Simulation summary

DFT-HSE06 gives the (100) surface of ZrTi3N4 in I4/mmm (10.8 Å film) (remark: doubtful: it includes the strain energy of another functional's geometry) a surface energy of 1.37 J m⁻².
SevenNet-l3i5 (machine-learned potential) predicts that the (010) surface of Ti2Ni2GeSi in Pmc21 (14.0 Å film) has a surface energy of 1.71 J m⁻².
r2SCAN+SOC predicts that the (110) surface of Sc5SnBi4 in I4/m (6.6 Å thick film) (remark: doubtful: it includes the strain energy of another functional's geometry) has a surface energy of 0.81 J m⁻².
DFT-HSE06 predicts that the (110) surface of Ra2LuMoO6 in Fm-3m (8.9 Å thick film) (remark: doubtful: it includes the strain energy of another functional's geometry) has a surface energy of 1.07 J m⁻².
WC gives the (11-20) surface of TiTa2Ru4Al in R-3m (4.3 Å film) (remark: doubtful: it includes the strain energy of another functional's geometry) a surface energy of 2.71 J m⁻².
r2SCAN+rVV10+SOC gives the (11-20) surface of Zr4Sn2CN in P-3m1 (6.6 Å film) (remark: doubtful: it includes the strain energy of another functional's geometry) a surface energy of 2.01 J m⁻².
CHGNet 0.3.0 (machine-learned potential) predicts that the (110) surface of GaTaO4 in C2/m (10.8 Å film) has a surface energy of 0.48 J m⁻².
DFT-r2SCAN gives the (110) surface of HfIrCuAl in F-43m (6.6 Å thick film) a surface energy of 1.81 J m⁻².